DFT results

Ag2AsK (space group #129); r²SCAN (remark: without LO-TO splitting); highest zone-center phonon frequency: 230 cm⁻¹
KHfSe2 (space group P63/mmc); r2SCAN, from the Fermi surface; mean plasma frequency: 3.71 eV
RuIrBe2 (space group Fm-3m); isotropic Eliashberg theory in PBEsol; superconducting temperature by isotropic Eliashberg theory: 4.1 K
InMgN (space group #129); r2SCAN+rVV10; density: 4.74 g/cm³; cohesive energy: 3.61 eV/atom; states at Fermi level: 0.124 per eV per atom